When CaTl2O4 [Cmcm] is calculated with r²SCAN, the distance between the nearest thallium and oxygen atoms is 2.15 Å and the distance between the nearest calcium and oxygen atoms is 2.33 Å.